Computed values

Mg5In6Ga (Immm); DFT (PBEsol); density of states within about 0.4 eV of the Fermi energy: 0.396 states/eV per atom
cubic Ga1 Hf1 Mg1 Rh1 (#216), neutral missing hafnium atom (VHf), supercell size: 32 atoms, reference: pure elements; PET-OMAD-S (machine-learned potential); energy of formation: 1.42 eV